DFT results

crystal; symmetry; system; method; ideal tensile strength [GPa]; tensile strain at the peak stress [%]
Nd₁₁As₁₂Se₁₁; #6; along: 1 0 0; r2SCAN+rVV10; 4.2; 5
V3O7; C2/m; along: 1 0 10; r²SCAN; 2.8; 5